r2SCAN run on nickel palladium oxide (NiPd₃O₈) (P4₃32) finished: density = 5.71 g/cm³, energy above competing phases = 28 meV/atom, cohesive energy = 3.84 eV/atom
HSE06 run on wurtzite-kesterite CZSiS finished: formation energy = -0.7 eV per atom
HSE06 run on BBeO₅Ta (P2₁/c) finished: volume = 8 Å³ per atom
r²SCAN+rVV10 run on tin(II) oxide (101̄0) surface (P31c) finished: ionization potential = 5.2 eV [observed: SnO (P4/nmm): ionisation energy 4.65 eV (film, p-type, measured in air, photoelectron spectroscopy in air)]
r²SCAN+U run on vanadium tungsten oxide (V₂WO₆) (P3̄1m) finished: formation energy = -2.4 eV per atom
HSE06 with spin-orbit coupling where it matters, averaged at 300 K, over all directions run on As₂Li₂Si (Fdd2), carriers: both finished: mean hole mass in HSE06 = 0.62 mₑ
r2SCAN run on calcium yttrium telluride (CaYTe₂) (P4/nmm) finished: volume = 31 Å³ per atom
r2SCAN run on Ti6CuAg2 (I4/mmm) finished: volume = 16 Å³ per atom
HSE06 run on yttrium tungsten boride (YWB₄) (Pbam) finished: net magnetic moment = 0.0 μB per atom
r2SCAN run on Zn11SiSb10 (P1) finished: density = 6.24 g/cm³, cohesive energy = 2.13 eV/atom
HSEsol run on S₄SiTl₄ (Cc) finished: electronic permittivity = 6.85, lowest optical vibration at Γ = 20 cm⁻¹, highest vibration at Γ, with the longitudinal shift = 535 cm⁻¹
r²SCAN, for the best-conducting or the mean polarisation run on Cs-Au compound CsAu₄ (Fmmm) finished: energy of the lowest plasmon for the best-conducting or the mean polarisation = 5.02 eV
HSE06 run on 3R-copper indium oxide finished: calculated band gap = 1.7 eV
r2SCAN run on AcGaO₆SrTi (F4̄3m) finished: shear modulus = 109 GPa, Young's modulus = 274 GPa
r²SCAN+rVV10 run on Pb-Sn compound PbSn (Immm) finished: density = 9.22 g/cm³, cohesive energy = 3.19 eV/atom, states at Fermi level = 0.474 per eV per atom
r2SCAN run on B2 MnNi finished: formation energy = -0.3 eV per atom